First-principles data

[HSE12s] tetragonal MgAg₂Sn (space group P4/mmm, no. 123): density of states within about 0.4 eV of the Fermi level = 0.260 states/eV per atom